- wurtzite Zn0.833Be0.167O, 180° domain wall, (11-20) wall plane, armchair IDB, one random alloy configuration, 240 sites: r²SCAN+rVV10 average bond length of Zn in the domain interior 1.961 Å, average bond length of Be in the domain interior 1.701 Å, mean bond length of Zn at the wall 1.959 Å, mean bond length of Be at the wall 1.698 Å